DFT results

- reaction HI* → H* + I* on Mo/N-terminated β-Mo2N(001): r2SCAN+rVV10//rev-vdW-DF2 (remark: the same calculation in rev-vdW-DF2 missed its lab check) activation energy (E_a) relative to the adsorbed reactant state 0.12 eV, apparent activation energy relative to the gas-phase reactant -0.74 eV
- RuSi (Pm-3m), Si self-interstitial, Si-Si split interstitial at an Si site, axis close to ⟨02-1⟩: DFT-r2SCAN defect relaxation volume (108-site supercell) 24.7 Å3, QTAIM charge of the Si interstitial atom 1.35 e
- Ge (Fd-3m) with In on 0.463% of the Ge sites (2.0×10²⁰ cm⁻³), periodic array of neutral dopants, at the undoped r2SCAN lattice, no spin-orbit coupling, conduction band edge taken at L: LAK on r2SCAN geometries (remark: not checked against measurements) impurity potential seen by holes 0.16 eV from E_V at a crystal momentum transfer of 0.37 Å⁻¹ (rms matrix element × V_cell) 130 eV Å³
- β-ZrF4(-111), reaction Zr* + F* + HBr(g) → ZrBr* + HF(g) at a top Zr atom (originally bonded to 6 F), 1.80 nm² cell: rev-vdW-DF2//r2SCAN+rVV10 (remark: not checked against measurements) ΔE_rxn for the ligand-uptake step 0.30 eV
- amorphous phase of InGaZnO4 (3 K/ps quench), O atom (bonded to 1 In and 3 Zn; 3.66 Å from the defect) at an O vacancy (charge +2; the missing O was bonded to 2 Ga and 2 Zn; nearest metals Ga at 2.1 Å, Zn at 2.2 Å, Zn at 2.3 Å, Ga at 2.3 Å and In at 3.4 Å): HSE06 on r2SCAN geometries (remark: such values missed their lab check; a learned potential made the glass) ¹⁷O C_Q 1.47 MHz
- reaction SiCl2(NCO)(g) + e⁻ → SiCl2⁺(g) + NCO⁻(g) + e⁻: ωB97M-V//ωB97X-D3(BJ) (remark: not checked against measurements) thermodynamic energy threshold E_thr at 0 K 9.12 eV
- B at the coincidence interface of Ru(0001) with O-terminated α-quartz SiO2(0001), one solute atom per 0.82 nm², matched at 13:4 surface cells, rotated by 13.9°, SiO2 strained by -0.9% and -0.9%: DFT-r2SCAN (remark: not checked against measurements; an idealized interface, with no sites tried inside the SiO2) minimum segregation energy over all sites, relative to an interstitial site in bulk Ru (negative if bound) -2.93 eV
- amorphous Ta2O5 with 4.7 OH per nm², reaction O-Hf(NEtMe)3* + H2O → O-Hf(NEtMe)2(OH)* + HNEtMe (co-reactant's ligand exchange; following O-H* + Hf(NEtMe)4 → O-Hf(NEtMe)3* + HNEtMe; the grafted Hf is bonded to one O and one OH of the surface), 1.27 nm² cell: transition-state theory on rev-vdW-DF2//r2SCAN+rVV10 (remark: r2SCAN+rVV10 missed its lab check on barriers; a barrierless path may exist; a higher saddle may lie on the way; one patch of a glass that a learned potential made) decadic logarithm of the rate per available site in 1/s, from the gas phase over the barrier, at 1 Torr and 100 °C 2.2, decadic logarithm of the rate per available site in 1/s, from the gas phase over the barrier, at 1 Torr and 200 °C 2.0, decadic logarithm of the rate per available site in 1/s, from the gas phase over the barrier, at 1 Torr and 300 °C 1.9, decadic logarithm of the rate per available site in 1/s, from the gas phase over the barrier, at 1 Torr and 400 °C 1.9, lg(k/s⁻¹), adsorbed state → TS, at 100 °C 2.8, lg(k/s⁻¹), adsorbed state → TS, at 200 °C 4.8
- diamond cubic Si, substitutional Ta impurity, charge 0, spin 1/2, about D2d symmetry, nucleus: Ta with 4 Si at 2.51 Å, part of the defect and with the most spin: DD-PBE0 on HSE06 geometries (remark: transition-metal guests' couplings missed their lab check; much of the isotropic part may be the PAW potential's error; the PAW potential made test molecules' isotropic parts too large; the orbital term is left out, and may be large; the isotropic part lacks core polarization) ¹⁸¹Ta isotropic hyperfine constant a -121 MHz
- Pt (Fm-3m), shear plane (110), shear direction [001], remaining stresses zero: DFT-r2SCAN (remark: a lower, probably false magnetic state was set aside) Pt–Pt distance for the most elongated Pt–Pt neighbor pair under 0% shear strain 2.786 Å, Pt–Pt distance for the most elongated Pt–Pt neighbor pair under 1.4% shear strain 2.800 Å, Pt–Pt distance for the most elongated Pt–Pt neighbor pair under 3.5% shear strain 2.824 Å
- β-Si3N4(0001) with 6.0 NH2 and 6.0 NH per nm², then modified (added HCl: 0.7 per nm²), recoil ejection of Cl from the surface, kick along the outward normal to the Cl atom, which has no covalent bonds to the surface and is outermost, 1.50 nm² cell at 0 K: DFT-r2SCAN (remark: on a coarse k-mesh that may miss the band edges) computed slab band gap before the recoil 4.24 eV
- the reaction Al(CH3)Br* → Al(CH3)* + Br* on Mo(110): harmonic transition-state theory on RPBE//rev-vdW-DF2 (remark: a bond is so stretched that an adsorbate may be little more than its pieces) log10 of the forward rate coefficient in s⁻¹ at 200 °C 12.3, log10 of the forward rate coefficient in s⁻¹ at 300 °C 12.3, log10 of the forward rate coefficient in s⁻¹ at 400 °C 12.3
- LaCl3(10-10) slab, reaction La(hfac)* + Cl* + Hhfac(g) → La(hfac)2* + HCl(g) at a top La atom (originally bonded to 8 Cl), lateral cell area of 1.96 nm²: rev-vdW-DF2//r2SCAN+rVV10 (remark: not checked against measurements) ΔE_rxn for the ligand-uptake step -0.15 eV
- the gas-phase dissociation SnMe(CF3)⁺ → SnMe + CF3⁺: ωB97M-V//ωB97X-D3(BJ) (remark: not checked against measurements) reaction energy for dissociation at 0 K 2.88 eV
- pristine Co(0001), bis(ethylcyclopentadienyl)ruthenium adsorbed on a full inhibitor layer of butanal (bound by butanal → C4H7O* + ½ H2; 6.1 per nm²), less one molecule per cell,, lateral cell area 1.47 nm², under 10 Pa of gas: transition-state theory on r2SCAN+rVV10 (remark: not checked against measurements; the reference layer relaxed to a lower form; with estimated vibrations) log10(equilibrium coverage) of the molecularly adsorbed species at 250 °C, as a fraction of sites and with reactions neglected -11.0
- Cl_O defect in an MIM stack of orthorhombic Hf0.5Zr0.5O2 between W(001) electrodes, interface #1, 2.3 Å from the electrode's outermost atomic layer, first shell of 2 Hf and 1 W, 7.5×10¹³/cm²: DFT-PBEsol (remark: one site in one model; includes a wider rearrangement of the stack; not checked against measurements) formation energy with E_F at the electrode Fermi level, relative to Cl2 and O2 molecules 2.81 eV
- SiO2/Si(110), Si atom (bonded to 3 Si at 2.35 to 2.40 Å; 2.2 Å from the defect's centre; 4.6 Å into the Si from the interface) at a Si vacancy (charge -1; spin moment 1 μB; 4.8 Å into the Si from the interface) in a stack: PBEsol ΔSCF on HSE06 geometries (remark: atoms' shifts narrowly missed their lab check; one small model of the interface; the frozen core made Si's shifts 12% too large in test molecules) Si 2p core-level shift in the initial-state approximation, with respect to the same atom in the absence of the defect -0.39 eV
- F atom elimination from CF3CH2OH upon gas-phase electron capture to leave the CF2CH2OH⁻ anion, parent molecule: 2,2,2-trifluoroethanol: r2SCAN-D4//ωB97X-D3(BJ) (remark: not checked against measurements) thermodynamic energy threshold E_thr at 0 K 4.29 eV
- Ru(0001), with a quarter layer of O in hcp hollows (2×2), surface O atom (bonded to 3 Ru, and to Ga of the adsorbate; level with the adsorbate-free surface's top heavy atom) beside intact adsorbed GaEt3, coverage 0.99 per nm²: RPBE ΔSCF on r2SCAN+rVV10 geometries (remark: its lab check passed, but had no case like this; at best metastable, as a reacted form is lower) O 1s core-electron binding energy (CEBE) from E_F on a scale anchored to one measured line 530.59 eV
- unsupported (001) nanosheet comprising 8 cationic layers of t-HfO2 (P42/nmc), pristine surface, indexed using lattice parameters 3.6, 3.6 and 5.2 Å: r2SCAN+rVV10 (remark: not checked against measurements) average cation Bader charge in cation layer 1 from the surface (averaged over both surfaces) 2.59 e, average cation Bader charge in cation layer 2 from the surface (averaged over both surfaces) 2.65 e, average cation Bader charge in cation layer 3 from the surface (averaged over both surfaces) 2.66 e, average cation Bader charge in cation layer 4 from the surface (averaged over both surfaces) 2.67 e
- surface step CCHCH2CHC* + O* → CCHCHCHC* + OH* on the (111) face of iridium: rev-vdW-DF2 (remark: a much lower path may exist) carbon-hydrogen distance in the activated complex (bond being broken) 1.27 Å, H–O distance in the transition state, forming bond 1.35 Å, magnitude of the TS imaginary frequency with the slab atoms held fixed 1008 cm-1, net Bader charge of the adsorbate at the transition state -1.10 e, ZPE difference between transition state and initial state -0.14 eV
- amorphous SiOCN containing 11 atomic percent hydrogen (modeled as Si40O40N18C10H14), reaction Si-N + HF → Si-F + H-N of one molecule with one Si-N bond, at one 1.73 Å bond between the attacked Si (bonded to 2 O, 1 N, 1 C) and the leaving N (bonded to 3 Si, at 107° and 135° to the bond), selected for its low transition state: r2SCAN+rVV10 (remark: not checked against measurements; the glass is a bond-switching model) E(pre-reaction complex) − E(empty glass) − E(free molecule) -0.64 eV
- oxidation of the Si-Si bond in the silicon cluster model Si(OH)F2-SiH3 by H2O2 in aqueous solution, explicit solvation by 3 extra waters, 1 molar etchant, oxidation in more than one elementary step: ωB97M-V/SMD//B3LYP-D4 (remark: this method missed its lab check) Gibbs free energy of association of the separated reactants into the reactant complex at 25 °C 20.7 kJ mol⁻¹, ΔG(separated reactants → intermediate adduct) at 25 °C 48.0 kJ mol⁻¹, Gibbs free energy of TS2 (Si–O formation, Si–Si and O–O cleavage, H transfer) relative to the separated reactants at 25 °C 75.8 kJ mol⁻¹, ΔG(separated reactants → product complex) at 25 °C -522.0 kJ mol⁻¹
- ligand exchange between [WF6(OH)]⁻ and HF yielding [WF7]⁻ and H2O in aqueous solution: ωB97M-V/C-PCM//B3LYP-D4 with no outer waters (remark: not checked against measurements, and ωB97M-V/SMD's mean absolute error on binding constants is 8.1 log units) decadic logarithm of K_eq at 25 °C 1.6